Simulation summary

crystal, symmetry, case, method, remark, E_surf [J m-2]
hexagonal Ta₄ZnGaC₂, P6̄m2, "(112̄0) surface plane, 7.7 Å thick film", r²SCAN+SOC, doubtful: it includes the strain energy of another functional's geometry, 2.74
HfO2, P42/nmc, "(101) surface, 11.7 Å film", PBEsol, -, 1.24
orthorhombic Sc₂S₂Te, Immm, "(010) surface plane, 5.1 Å thick film", HSE06, -, 0.31
orthorhombic barium zincate, Pnma, "(100) surface plane, 14.9 Å thick film", r²SCAN+SOC, doubtful: it includes the strain energy of another functional's geometry, 1.05
orthorhombic K₂TlBr₃, Immm, "(010) surface plane, 16.3 Å thick film", LDA, doubtful: it includes the strain energy of another functional's geometry, 0.16
Au2In, I4/mcm, "(101) surface, 11.4 Å film", LDA, doubtful: it includes the strain energy of another functional's geometry, 1.15
monoclinic Fe₂Pt₂Ni₅, C2/m, "(100) surface plane, 12.0 Å thick film", vdW-DF-cx, doubtful: it includes the strain energy of another functional's geometry, 2.31
monoclinic V₂Se₃, P2₁/m, "(010) surface plane, 8.2 Å thick film", r2SCAN, -, 0.73
orthorhombic Cs₂AgCuO₄, Amm2, "(010) surface plane, 13.0 Å thick film", SevenNet-0 (machine-learned potential), -, 0.17
rhombohedral ruthenium, R3̄m, "(0001) surface plane, 10.7 Å thick film", optB86b-vdW, -, 2.95
tetragonal In₈Se, I4/mmm, "(110) surface plane, 16.0 Å thick film", PET-OMAD-S (machine-learned potential), -, 0.35
monoclinic V₂Pd₅, C2/c, "(001) surface plane, 10.4 Å thick film", PBEsol, -, 2.16
MoSi2-type Au₂Al, -, "(100) surface plane, 6.7 Å thick film", r²SCAN+SOC, -, 1.32
tetragonal Nb₄VRu, P4/mmm, "(101) surface plane, 9.0 Å thick film", BLYP, doubtful: it includes the strain energy of another functional's geometry, 1.91
tetragonal CaGa₂Al₂, P4/nmm, "(100) surface plane, 8.6 Å thick film", rVV10, doubtful: it includes the strain energy of another functional's geometry, 0.79
hexagonal BaPdP, P6̄m2, "(112̄0) surface plane, 10.4 Å thick film", LDA, doubtful: it includes the strain energy of another functional's geometry, 1.01
chalcopyrite AgGaS2, I-42d, "(110) surface, 12.0 Å film", PET-OMAD-S (machine-learned potential), -, 0.40
orthorhombic IrGaGe₂, Cmcm, "(110) surface plane, 10.7 Å thick film", HSE06, doubtful: it includes the strain energy of another functional's geometry, 1.31
rhombohedral GaAl₄N₂As₃, R3m, "(112̄0) surface plane, 5.5 Å thick film", PBEsol, "doubtful: the cells may differ in a second way, such as a distortion that only some of them made, so their differences needn't come from the stated change", 0.55
rhombohedral Pd₂Te₃, R3̄c, "(101̄1) surface plane, 8.6 Å thick film", PET-MAD-S 1.6 (machine-learned potential), -, 0.50
hexagonal Zr₃Ti₃Ge₂Si, P6̄2m, "(101̄0) surface plane, 6.1 Å thick film", PBEsol, -, 2.37
orthorhombic CaAg₂SiSe₄, I222, "(100) surface plane, 10.6 Å thick film", r2SCAN, "doubtful: the cells may differ in a second way, such as a distortion that only some of them made, so their differences needn't come from the stated change", 0.29
hexagonal Sc₂CS, P6₃/mmc, "(112̄0) surface plane, 8.5 Å thick film", PBEsol, -, 1.87
cubic LaYRhCu, F4̄3m, "(110) surface plane, 7.4 Å thick film", r2SCAN, -, 0.99